Calculations on BaBe3O4 in P-62c (ion: Cu, by: interstitial, directions: 1) with a search for hops corrected in HSE06 (with a learned potential, which alone relaxed some or all structures) yield a lowest barrier to long-range interstitial Cu migration with the HSE06 hybrid functional of 1.58 eV.
With HSE06 (on a learned potential's structures, which DFT didn't relax again where its forces were small, with any size correction from that potential's own relaxations, and in HSE06's lattice), we obtain for Cs3Rb(SO4)Te in Pmc21 (ion: Cu, by: interstitial, directions: 1) a lowest barrier to long-range interstitial Cu migration with the HSE06 hybrid functional of 1.15 eV.
Calculations on Ni3(BO3)2 kotoite (ion: Cu, by: interstitial, directions: 1) with HSE06 (on a learned potential's structures, which DFT didn't relax again where its forces were small, with any size correction from that potential's own relaxations, and in HSE06's lattice) yield a lowest barrier to long-range interstitial Cu migration with the HSE06 hybrid functional of 1.29 eV.
With a search for hops corrected in HSE06 (with a learned potential, which alone relaxed some or all structures), we obtain for Zn2Ni11O13 in Immm a lowest barrier to long-range interstitial Cu migration with the HSE06 hybrid functional of 0.49 eV.
With a search for hops corrected in HSE06 (with a learned potential, which alone relaxed some or all structures), we obtain for InTaO3 in C2/m (remark: here with no correction for the supercell's size) a lowest barrier to long-range interstitial Cu migration with the HSE06 hybrid functional of 0.46 eV.
Calculations on Sc3AlO6 in R-3 (ion: Cu, by: interstitial, directions: 1) with HSE06 (on a learned potential's structures, which DFT didn't relax again where its forces were small, with any size correction from that potential's own relaxations, and in HSE06's lattice) yield a lowest barrier to long-range interstitial Cu migration with the HSE06 hybrid functional of 1.38 eV.
With HSE06 (on a learned potential's structures, which DFT didn't relax again where its forces were small, with any size correction from that potential's own relaxations, and in HSE06's lattice), we obtain for CdB2O4 in Pccn a lowest barrier to long-range interstitial Cu migration with the HSE06 hybrid functional of 0.27 eV.
With HSE06 (on a learned potential's structures, which DFT didn't relax again where its forces were small, with any size correction from that potential's own relaxations, and in HSE06's lattice), we obtain for GaAl3O6 in Cm (ion: Cu, by: interstitial, directions: 1) a lowest barrier to long-range interstitial Cu migration with the HSE06 hybrid functional of 2.22 eV.